First-principles data

formula & case & method & remark & result \\
\hline
elementary step Ti(NH$_3$)I* → Ti(NH$_2$)I* + H* at the N/Ti-terminated (100) surface of TiN & - & rev-vdW-DF2 & this method puts whole depositions too far uphill & reaction energy with each species adsorbed separately -0.74 eV \\
amorphous SiO2 with one OH group to six Si (modelled as Si36O75H6) & reaction Si-OH + HF → Si-F + H2O of one molecule with one Si-OH bond, mean over 3 typical bonds & PBE0-D3(BJ) on r2SCAN+rVV10 geometries & the same calculation in r2SCAN+rVV10 missed its lab check on reaction energies; the glass is a bond-switching model & reaction energy ΔE (from the isolated molecule and bare glass, byproduct released as gas, negative if favorable) -0.25 eV \\
dissociation step *CC(O)CHC(CF$_3$)O → *CHC(CF$_3$)O + *CCO on the (0001) facet of Ru & - & rev-vdW-DF2 & not checked against measurements & reaction energy with each species adsorbed separately -0.41 eV \\
a-SiO$_2$ (4.1 OH/nm²) & reaction [C2H3O2]* + MoF6 → F* + [C2H3O2]MoF5 at a full inhibitor layer of acetic acid (bound by AcOH + OH* → C2H3O2* + H2O; 3.4 per nm²), less one molecule per cell,, surface cell area 1.45 nm² & optB88-vdW//r2SCAN+rVV10 & not checked against measurements; one patch of a glass that a learned potential made; the slab has a lower form & reaction energy to the adsorbed products, relative to the separated reactants -1.09 eV; ΔE$_{rxn}$ (separated reactants → separated products) 0.05 eV \\
elementary step AlH$_3$* → AlH$_2$* + H* at the Al/Ni-terminated (110) surface of NiAl & - & optB88-vdW//rev-vdW-DF2 & this method puts whole depositions too far uphill & reaction energy with each species adsorbed separately -0.12 eV \\
dissociation step *Co(CH$_2$CCH$_2$)(CO)$_3$ → *Co(CO)$_3$ + *CH$_2$CCH$_2$ on the (0001) facet of Co & - & RPBE//rev-vdW-DF2 & this method puts whole depositions too far uphill; a ligand is bound by another atom than usual; the program warned about an electronic state & reaction energy with each species adsorbed separately -0.33 eV \\
decomposition of chemisorbed or physisorbed AlHCl₂ to surface-bound AlCl₂ and H on Al/Ir-terminated IrAl(110) & - & optB88-vdW//rev-vdW-DF2 & this method puts whole depositions too far uphill; a bond is so stretched that an adsorbate may be little more than its pieces & reaction energy with each species adsorbed separately 0.01 eV \\
hydroxylated monoclinic ZrO$_2$(-111) with 4.5 bridging OH nm⁻² & reaction [C2H3O2]* + Ru(tmm)(CO)3 → [C2H3O2]Ru(tmm)(CO)2* + CO (Ru(tmm)(CO)3 = tricarbonyl(trimethylenemethane)ruthenium) at a full inhibitor layer of acetic acid (bound by AcOH + OH* → C2H3O2* + H2O; 4.5 per nm²), less one molecule per cell,, surface cell area 1.33 nm² & ωB97M-V//r2SCAN+rVV10 & not checked against measurements & reaction energy to the adsorbed products, relative to the separated reactants -0.04 eV; ΔE$_{rxn}$ (separated reactants → separated products) 0.54 eV \\